ZnO, sheet, on the lattice of NiO | LDA | electron affinity 3.02 eV
ordered W0.5Mo0.5S2, sheet | RPBE | electron affinity 3.93 eV